Simulation summary

r2SCAN meta-GGA gives the fcc Rh(111) / Mo-terminated A15 Mo3Al(001) junction (listed from the bottom up, matched at 15:4 surface cells, strained by up to 2.1%, each crystal's close-packed rows turned from the last one's by 14°) (remark: an idealized interface; the two crystals' first layers interlock) a d_int between the lower Rh and the upper Mo3Al of 0.14 Å.

HSE06//r2SCAN+rVV10 gives the removal of one surface atom as SiBr4(g) on initially clean Si(100)-p(2×2) with buckled dimers after adsorption of 6.8 HBr molecules per nm² (1.18 nm² cell) (remark: not checked against measurements; a rebuilt layer, which a real surface needn't reach; an upper bound) a lowest removal energy found among the sites, with any ligands supplied by the surface of 2.12 eV.

LAK with a full core hole on r2SCAN geometries predicts that an O atom (neighbours Zn at 1.85 Å (which has 3 O), Zn at 2.03 Å (4 O), Zn at 2.07 Å (4 O), In at 2.18 Å (5 O)) in amorphous indium gallium zinc oxide with an atomic ratio of In:Ga:Zn = 1:3:6 (defect-free, quenched sample 8, 1 eV broadening, energy scale calibrated to ZnO's measured peak) (remark: such values missed their lab check; a learned potential made the glass) has an oxygen K-edge photoabsorption onset (defined by σ reaching 0.25 Mb) of 531.66 eV, an O K-edge XAS centroid (528–548 eV) of 538.58 eV, an oxygen K-edge absorption peak energy (1st of 4 peaks) of 533.4 eV, an energy of the 2nd of 4 peaks in the O K-edge XANES of 537.0 eV, an energy position of peak 3 of 4 in the O K-edge absorption spectrum of 538.9 eV and a 4th peak energy in O K-XANES (of 4 peaks) of 545.5 eV.

PBE0-D3(BJ)//ωB97X-D3(BJ) predicts that the reactant complex of the gas-phase abstraction Al(CH3CH(CH3)O)(CH3)2 + F → Al(CH3CH(CH2)O)(CH3)2 + HF (doublet) (remark: not checked against measurements) has a H(298 K) − ΣH(free reactants, 298 K) of -340.9 kJ mol⁻¹.

r2SCAN with half a core hole predicts that an O atom (of a hydroxyl; neighbours Ga at 2.10 Å (which has 5 O), In at 2.19 Å (6 O), In at 2.28 Å (6 O); H at 0.975 Å; 0.98 Å from the defect) at interstitial H (charge +1; as a hydroxyl; nearest metals In at 2.5 Å, Ga at 2.7 Å, In at 2.7 Å, In at 2.8 Å and Ga at 2.9 Å) in amorphous In-Ga-O with In:Ga = 1:1 (1 eV broadening, energy scale calibrated to ZnO's measured peak) (remark: such values missed their lab check; a learned potential made the glass) has an oxygen K-edge photoabsorption onset (defined by σ reaching 0.25 Mb) of 533.86 eV, an O K-edge XAS centroid (528–548 eV) of 540.09 eV, an oxygen K-edge absorption peak energy (1st of 3 peaks) of 535.2 eV, an energy of the 2nd of 3 peaks in the O K-edge XANES of 539.8 eV and an energy position of peak 3 of 3 in the O K-edge absorption spectrum of 542.5 eV.

HISS predicts that Al on Ga's site with added H near the interface of amorphous Al2O3 on β-Ga2O3(-201) (0.5 Å into the β-Ga2O3 from interface 1) (remark: one site in one model; shallow levels aren't counted) has a stable charge across the gap of β-Ga2O3 of 1 e.

r2SCAN+rVV10 gives the etch step CH2F2(g) → CH2F (on 1 O) + F (on 1 W) (CH2F2 breaking its C-F bond) on bare m-WO3(001) surface (1.08 nm² cell) an atomic charge of the reacting W atom at the transition state from Bader analysis of 3.21 e, an atomic charge of the reacting O atom at the transition state from Bader analysis of -0.88 e, an atomic charge of the reacting C atom at the transition state from Bader analysis of 0.95 e and an atomic charge of the reacting F atom at the transition state from Bader analysis of -0.69 e.

ωB97M-V/SMD//B3LYP-D4 gives W–O bond cleavage in WO2(OH)-OWO2OH (a cluster model of WO3) by H3PO4 in aqueous solution (4 further explicit waters, etchant at 1 mol/L, a path on which the metal first binds the new group) (remark: this method missed its lab check; B3LYP-D4 and ωB97M-V disagree, so the saddle may be misplaced; the metal has fewer neighbors than in many solids, so may react far more easily than its film; the metal may hold too few waters; ωB97M-V's barriers on metals are below measured ones; forms with a further bridge, which can be much lower, were left out) a gas-phase electronic term ΔE‡_gas of the Gibbs energy of activation at 25 °C of 111.9 kJ mol⁻¹, an implicit solvation contribution to the free energy barrier at 25 °C of -56.6 kJ mol⁻¹, a zero-point component ΔE_ZPE of the Gibbs activation energy at 25 °C of -6.7 kJ mol⁻¹, a thermal contribution to the activation enthalpy (excluding zero-point energy) at 25 °C of -4.7 kJ mol⁻¹ and an entropic barrier −TΔS‡ at 25 °C of 7.9 kJ mol⁻¹.

binary-encounter-Bethe (BEB) theory on G0W0 levels//ωB97X-D3(BJ) gives gaseous RuCpCl(CO)2 (name: dicarbonylchloro(cyclopentadienyl)ruthenium) (remark: not checked against measurements) a σ_max (total electron-impact ionization) of 27.1 Å² and an energy of the electron-impact ionisation cross-section maximum of 76 eV.

r2SCAN ΔSCF gives an O atom (bonded to 2 Al at 1.72 to 1.88 Å and 1 Y at 2.17 Å; bonded to the added Y; 3.4 Å into the amorphous Al2O3 from the electrode's outer plane) at Y on Al's site (2.4 Å into the amorphous Al2O3 from the electrode's outer plane) in a stack of sandwich of non-crystalline Al2O3 between molybdenum (110) slabs enriched in oxygen by 6.2 atoms per nm² (remark: atoms' shifts narrowly missed their lab check; one small model of the interface; the stack has a lower, rebuilt form; the oxide's binding energies are probably too high) an O 1s core-electron binding energy (CEBE) from the Fermi level, with one-line calibration to experiment of 530.92 eV.

r2SCAN with HSE06 band edges predicts that Pd_i in zincblende cadmium sulfide (remark: a lower state may be missing; a further charge may be stable; a charge may not be stable) has a maximum stable charge state of 2 e.

RPBE//r2SCAN+rVV10 predicts that the removal of one surface atom as PBr3(g) on clean InP(110) surface after uptake of 10.9 Br atoms/nm² (1.47 nm² cell) (remark: not checked against measurements; a rebuilt layer, which a real surface needn't reach; an upper bound) has a lowest removal energy found among the sites, with any ligands supplied by the surface of 1.36 eV.

RPBE ΔSCF on r2SCAN+rVV10 geometries predicts that a C atom (bonded to 3 H and C; C-C 1.52 Å) of intact adsorbed Ru(EtCp)2 on clean Mo(110) (coverage 0.89 per nm²) (remark: not checked against measurements; partly dissociated, with a bond stretched by over 18%) has a core-level C 1s binding-energy shift (relative to C bonded to 3 H and C in gaseous Ru(EtCp)2, after adding the adsorbate-free surface's work function) of -0.84 eV.

TASK gives a V_N–F pair near the Al2O3/Al0.25Ga0.75N(0001) heterointerface (1.5 Å into the Al0.25Ga0.75N from interface 1, the Ga face, (0001), of Al0.25Ga0.75N against Al2O3) (remark: one site in one model; the same calculation in HSE06 missed its lab check) a (+2/0) charge transition level above the VBM of Al0.25Ga0.75N of 2.20 eV.

optB88-vdW on rev-vdW-DF2 geometries predicts that an ordered monolayer of the alcohol C18H38O (R-OH → RO* + ½ H2, R = octadecyl) on clean Ta(110) (remark: not checked against measurements; a small difference, which magnifies errors) has an incremental reaction energy per added molecule (3.72 → 4.35 nm⁻², negative if exothermic) of -3.7 eV and an incremental reaction energy per added molecule (4.35 → 5.21 nm⁻², negative if exothermic) of -4.3 eV.

HISS + one-dimensional multiphonon theory with HSE06 coupling predicts that Cu_Al in α-alumina (net spin 1 μB at charge +1 and 2 μB at charge 0) (remark: the carrier changes its orbital on the way; from an extrapolated curve; other routes probably dominate; such values missed their lab check badly, and real capture can be far faster) has a hole trapping cross-section at 300 K, direct multiphonon mechanism, trap charge 0 before capture of 1.3e-19 cm².

r2SCAN molecular dynamics gives the recoil ejection of H from the surface of GaAs(100)-(2×2), ending in As dimers with one H each (kick along the outward normal to the H atom, which has 1 H-As bond to the surface and is outermost, 1.28 nm² cell at 0 K, one trajectory after a recoil of 3.245 eV) a normal kinetic energy of the H atom at 2.31 fs of 2.13 eV, a normal kinetic energy of the H atom at 5.51 fs of 0.86 eV, a normal kinetic energy of the H atom at 10.48 fs of 0.37 eV and a normal kinetic energy of the H atom at 17.6 fs of 0.20 eV.

r2SCAN meta-GGA gives MgZnO2 (Pmc21) with 12.5% of the Mg sites occupied by W (2.6×10²¹ cm⁻³) (ordered alloy, periodic array of neutral dopants, at the undoped r2SCAN lattice, no spin-orbit coupling) (remark: not checked against measurements; the host is distorted throughout the cell) a mean energy of the majority-spin W d level in the conduction band above the valence band edge of 4.88 eV, a bottom of the majority-spin W d level in the conduction band, above the valence band edge of 4.38 eV, a top of the majority-spin W d level in the conduction band above the valence band edge of 6.40 eV, an occupation of the majority-spin W d level in the conduction band of 0.0 % and a localization on W of the majority-spin W d level in the CB of 52 %.

harmonic transition-state theory on rev-vdW-DF2 gives the bond scission of adsorbed O3 that gives O2* and O* on iridium (100) (remark: this method missed its lab check on barriers; it probably has a faster way to split; no saddle, as the path falls straight to the products; a reactant or product has no intact minimum) a common logarithm of the rate constant of the back reaction in s⁻¹ per site, at 300 °C and unit coverages of -7.9.

optB88-vdW//rev-vdW-DF2 predicts that the reaction HF* → F* + H* on Si-terminated PtSi(011) (axes b < a < c) precovered with 5.7 F per nm² (1.58 nm² cell) (remark: the same calculation in rev-vdW-DF2 missed its lab check on clean surfaces' barriers; the surface itself rearranges; counts from the reactant's rearranged layer; the top may be too high, as its layer is in a higher form than the reactant's) has an Ea,app (from the gas-phase reactant) of 0.86 eV and a ΔEa,app (covered − clean), with gas-phase reference states of 0.79 eV.

ωB97M-V/SMD//B3LYP-D4 with 12 explicit outer waters plus a DLPNO-CCSD(T) correction found without them predicts that the reaction [Ru(NO3)(H2O)5]⁺ + NO3⁻ ⇌ [Ru(NO3)2(H2O)4] + H2O in water (ligand, in any protonation state: nitrate) (remark: the same calculation in ωB97M-V/SMD missed its lab check; the method's mean absolute error on like measurements is 2.3 log units) has a log K for binding at 25 °C of 0.1.

PW6B95-D3(BJ)//ωB97X-D3(BJ) predicts that the reactant complex of the gas-phase abstraction Ru(EtCp)2 + F → Ru(cyclo[C(CHCH3)CHCHCHCH])(EtCp) + HF (doublet) (remark: not checked against measurements) has a H(298 K) − ΣH(free reactants, 298 K) of -178.0 kJ mol⁻¹.

LAK on r2SCAN geometries predicts that an In atom (bonded to 6 O; 3.95 Å from the defect) at an O vacancy with one H 2.4 Å away (charge -1; as H on metal; the missing O was bonded to 2 In and 2 Zn; the metals nearest to the vacant site are In at 1.8 Å, Zn at 2.2 Å, In at 2.4 Å, Zn at 2.4 Å and Zn at 3.5 Å) in amorphous In-Zn-O with In:Zn = 1:2 (remark: such values missed their lab check, which had only other elements; a learned potential made the glass; it may ionize in a larger cell; metals trap two of the electrons, and in HSE06 such forms are almost never as stable as charge +1) has a ¹¹⁵In NQCC (C_Q) of 190 MHz.

ωB97X-D3(BJ) predicts that the gas-phase insertion Ti(N(CH3)2)2Cl2 + SiF2 → Ti(N(CH3)2)2(SiClF2)Cl has a distance between the Ti and Cl atoms of the reacting bond in the first reactant of 2.23 Å, a MBO(Ti–Cl) for the reacting bond in the first reactant of 1.03 and a q(Ti) (Hirshfeld, reactant 1) of 0.45 e.